First-principles data

crystal; symmetry; system; functional; remark; substitution energy [eV]
Be4ReGa; F-43m; Ge substituting for Ga, 1 in 8; PBEsol; -; 0.03
beta-HGaO2; Pmn21; Ge substituting for Ga, 1 in 8; PBEsol+D3; doubtful: it includes the strain energy of another functional's geometry; 2.36
zinc blende boron monophosphide; F-43m; sulfur on the phosphorus site, 1 out of 27; PBE; doubtful: it includes the strain energy of another functional's geometry; 1.75
Ga3Ta2; P4/m; indium on the gallium site (next to 4 Ga and 8 Ta), 1 out of 18; LDA; doubtful: it includes the strain energy of another functional's geometry; 0.78
In2Ga2SSe3; P3m1; Pb substituting for Ga (next to 1 In and 3 Se), under +1% of biaxial strain in the (0001) plane (on the ordered crystal's own axes), 1 in 8; r2SCAN+rVV10; -; 1.46
IrPtCu2Al8; C222; Si substituting for Al (next to 11 Al, 2 Cu and 2 Ir), 1 in 24; PBEsol; doubtful: it includes the strain energy of another functional's geometry; 0.21
W4S7Se; P3m1; niobium on the tungsten site (site 1 of 4), 1 out of 16; PET-OMat-S+D3(BJ) (machine-learned potential); -; -0.82
Zr5HfN6; Pmmm; carbon on the nitrogen site (site 4 of 4), 1 out of 12; MACE-MPA-0 (machine-learned potential); -; 1.23
AlGa5P5As; Pm; germanium on the gallium site (site 1 of 5), 1 out of 10; LDA; doubtful; 1.44
InSc2N3; P-3m1; cadmium on the indium site, 1 out of 6; rSCAN; doubtful: it includes the strain energy of another functional's geometry; 1.74
Zn2KBO3Cl2; R32; selenium on the chlorine site, 1 out of 8; PBE; doubtful: it includes the strain energy of another functional's geometry; 2.98
Ni2CaAs2; I4/mmm; phosphorus on the arsenic site, 1 out of 10; PBE; -; -0.50